DFT results

SrAgCuSi2 (I-4m2, No. 119) by rMS-RPBEl => N(E) within ~0.2 eV of EF 0.309 states/eV per atom
PbSiGe2 (C2/m, No. 12), uniaxial [010] strain of +3% by AM05 => N(E) within ~0.2 eV of EF 0.076 states/eV per atom
TaCu (P-6m2, No. 187) by DFT (PBEsol) => N(E) within ~0.2 eV of EF 0.611 states/eV per atom, Fermi velocity averaged over the Fermi surface 4.835 10⁵ m/s, G_Hill 56.30 GPa, modulus of elasticity (Hill average) 152.7 GPa, c11 262.3 GPa, c12 187.6 GPa
TiF (R-3m, No. 166), pressurized to 3 GPa by r2SCAN+D3(BJ)-ATM => N(E) within ~0.2 eV of EF 0.316 states/eV per atom, Fermi velocity averaged over the Fermi surface 1.631 10⁵ m/s
CaZnGa2Al (I-4m2, No. 119), (001) in-plane biaxial strain of +3%, no out-of-plane cell relaxation by r2SCAN+SOC => N(E) within ~0.2 eV of EF 0.221 states/eV per atom, E_strain 15.74 meV per atom, mean in-plane stress σ∥ (positive = tensile) 4.119 GPa
NbAsS (Immm, No. 71) by HSE06 hybrid DFT => N(E) within ~0.2 eV of EF 0.635 states/eV per atom
Nb6CN2 (P312, No. 149) by vdW-DF3-opt2 => N(E) within ~0.2 eV of EF 0.341 states/eV per atom
SrTiNiAs2 (I-4m2, No. 119) by DFT-LDA => N(E) within ~0.2 eV of EF 0.234 states/eV per atom